Simulation summary

r²SCAN gives FePd8Au2 (C2/m) a modulus of elasticity in shear of 52.4 GPa, a Young's modulus (Y) of 143 GPa, a ν of 0.37, a crystal density of 12.9 g/cc, a bulk modulus of 178 GPa and a universal anisotropy index A^U of 1.5.
HSE predicts that orthorhombic CrWO4 (Cmmm) has a size of the largest magnetic moment inside any chromium atomic sphere of 2.50 μB and a size of the largest magnetic moment inside any tungsten atomic sphere of 0.46 μB.
r2SCAN+U shifted to the HSE06 gap gives triclinic Mo2(PO4)3 (P-1) a n∞ of 1.96, a clamped-ion dielectric permittivity ε(∞) of 3.84, an index of refraction n for 589 nm light of 2.04, a long-wavelength birefringence of 0.118, an optical anisotropy Δn (589 nm) of 0.157 and a direct absorption edge (α = 1 μm⁻¹) of 1.69 eV.
r2SCAN+rVV10 gives monoclinic Rb3MnNp2Te6 (C2/m) a computed band gap with SOC of 0.00 eV.
r²SCAN gives tetragonal La2MgPd4P3 (P-4m2) an average partial charge on lanthanum by Bader partitioning of 1.60 e, an average partial charge on magnesium by Bader partitioning of 1.55 e, an average partial charge on palladium by Bader partitioning of -0.63 e and an average partial charge on phosphorus by Bader partitioning of -0.75 e.
r²SCAN predicts that trigonal Hf2Ni4GaAl (P-3m1) has an average partial charge on hafnium by Bader partitioning of 1.69 e, an average partial charge on nickel by Bader partitioning of -1.26 e, an average partial charge on gallium by Bader partitioning of 0.01 e and an average partial charge on aluminum by Bader partitioning of 1.66 e.
r²SCAN predicts that orthorhombic Ca2Au2Ga (Immm) (remark: metallic, and in good metals electrons carry most of the heat) has a Pugh's ductility index (B/G) of 3.34, a compressional wave velocity of 3.36 km s⁻¹, a shear sound velocity of 1.56 km s⁻¹, an average sound velocity of 1.75 km s⁻¹, a Debye temperature θD of 183 K and an amorphous limit of the lattice thermal conductivity of 0.44 W/mK.
r²SCAN predicts that hexagonal Zr2Ni3Ga (P63/mmc) has a volume per atom of 14.4 Å^3/atom.